| crystal | symmetry | theory | result |
|---|---|---|---|
| orthorhombic Ti4CdAg | #59 | HSE06 hybrid DFT | density of states within about 0.4 eV of the Fermi level 0.486 states/eV per atom; shear modulus (Hill average) 48.37 GPa; Young's modulus (Hill average) 125.1 GPa; Poisson's ratio (Hill average) 0.293; longitudinal speed of sound in a polycrystal 5.076 km/s; transverse speed of sound in a polycrystal 2.745 km/s |
| rhombohedral BiAlO3 | - | DFT (PBEsol) | elastic constant C44 71.80 GPa; Poisson's ratio (Hill average) 0.257; longitudinal speed of sound in a polycrystal 5.407 km/s; transverse speed of sound in a polycrystal 3.092 km/s; elastic Debye temperature 459.9 K |